Computed values

Compound & Symmetry & Functional & Magnetic moment [μB per atom] \\
\hline
FeBe3 & Pmmn & DFT-PBEsol & 0.0 \\
Rb2PdSe4 & C2/m & r2SCAN+rVV10 & 0.0 \\
Cu3InSnSe5 & Cm & r2SCAN+rVV10 & 0.0 \\
RbH$_{2}$SBr & No. 51 & r2SCAN+rVV10 & 0.0 \\